ordered In$_{1.5}$Ga$_{0.5}$S$_{3}$ (R3, no. 146) was studied in PBE, where its Voigt–Reuss–Hill shear modulus equals 22.74 GPa, its Hill-averaged Young's modulus equals 61.80 GPa, its maximum zone-centre phonon frequency ω$_{max}$ of the modelled cell equals 324.2 1/cm, its energy of mixing ΔE$_{mix}$ (reference states: In$_{2}$S$_{3}$ and Ga$_{2}$S$_{3}$, both in space group R-3c) equals 10.55 meV/atom, its ν$_{VRH}$ equals 0.359 and its speed of sound (longitudinal, polycrystalline) equals 4.728 km/s.
Within PET-OMat-S (machine-learned potential), a neutral Ge vacancy in tungsten digermanide (I4/mmm, no. 139) (27-atom supercell, W-rich conditions) is found to have a formation enthalpy of 1.46 eV.